First-principles data

Task: estimate the rev-vdW-DF2 result for Cl-precovered Rh(111) (7.0 × 10¹⁴ Cl cm⁻²): N$_2$* → 2 N* (surface cell area 1.01 nm²) (remark: this method missed its lab check on clean surfaces' barriers; the layer rearranges into a higher form than its reference, and a lower one may exist; it binds differently on the clean surface).
Answer: transition-state energy relative to that on the clean surface, both referenced to the gas phase 1.56 eV

Q: What does optB88-vdW//rev-vdW-DF2 give for the reaction MoCl5* → MoCl4* + Cl* on Mo(110) precovered with 5.3 NH per nm² (1.12 nm² cell) (remark: the same calculation in rev-vdW-DF2 missed its lab check on clean surfaces' barriers; the layer rearranges into a higher form than its reference, and a lower one may exist; the clean surface's value is doubtful; further bonds break past the saddle)?
A: The transition-state energy relative to that on the clean surface, both referenced to the gas phase is 0.48 eV.

Q: What does optB88-vdW//rev-vdW-DF2 give for the elementary step Ru(PF$_3$)$_5$* → Ru(PF$_3$)$_4$* + PF$_3$* on Ru(0001) at an O precoverage of 7.5 nm⁻² (surface cell area 1.59 nm²) (remark: the same calculation in rev-vdW-DF2 missed its lab check on clean surfaces' barriers; the clean surface's cell may differ in width; the clean surface's value is doubtful)?
A: The transition-state energy relative to that on the clean surface, both referenced to the gas phase is 0.17 eV.

Task: estimate the r²SCAN+rVV10//rev-vdW-DF2 result for the reaction MoH2Cp2* → MoHCp2* + H* on Si-terminated tetragonal MoSi2(112) precovered with 15.7 Si per nm² (surface cell area 1.65 nm²) (remark: the same calculation in rev-vdW-DF2 missed its lab check on clean surfaces' barriers; the barrier may be far too high, as the path may not begin at the reactant's lowest pose; the search may have missed a lower arrangement of the layer; the layer is metastable; the clean surface was searched harder than the layer; the clean surface's value is doubtful).
Answer: transition-state energy relative to that on the clean surface, both referenced to the gas phase 0.27 eV

Task: estimate the RPBE//rev-vdW-DF2 result for the reaction Cu(dmap)2* → Cu(CH3N(CH3)CH2CH(CH2)O)(dmap)* + H* on Al-terminated θ-CuAl2(001) precovered with 1.6 dmap per nm² (1.83 nm² cell, dmap: 1-dimethylamino-2-propoxide) (remark: the surface itself rearranges; the layer rearranges into a higher form than its reference, and a lower one may exist; a lower path, on which other bonds change too, may exist; it binds differently on the clean surface).
Answer: transition-state energy relative to that on the clean surface, both referenced to the gas phase 3.11 eV